Calculated properties

YZn4Al4P8 in P-3m1 was studied in a learned potential, quasi-harmonic to first order, on a structure that the potential relaxed and DFT didn't, where its mean linear thermal expansion at 300 K by a learned potential equals 6.6 10⁻⁶/K, its mean linear thermal expansion from 300 to 1000 K by a learned potential equals 7.5 10⁻⁶/K, its mean Grüneisen parameter at 300 K by a learned potential equals 0.92, its thermal pressure coefficient at 300 K by a learned potential equals 1.66 MPa/K, its thermal expansion along a at 300 K by a learned potential equals 4.7 10⁻⁶/K and its thermal expansion along b at 300 K by a learned potential equals 4.7 10⁻⁶/K.
Within PET-MAD, quasi-harmonic to first order, on a structure that the potential relaxed and DFT didn't, tetragonal KCuIn₂S₄ in I4̄m2, No. 119 is found to have a mean linear thermal expansion at 300 K by a learned potential of 13.3 10⁻⁶/K, a mean linear thermal expansion from 300 to 1000 K by a learned potential of 14.1 10⁻⁶/K, a mean Grüneisen parameter at 300 K by a learned potential of 1.13, a thermal pressure coefficient at 300 K by a learned potential of 1.82 MPa/K, a thermal expansion along a at 300 K by a learned potential of 13.7 10⁻⁶/K and a thermal expansion along b at 300 K by a learned potential of 13.7 10⁻⁶/K.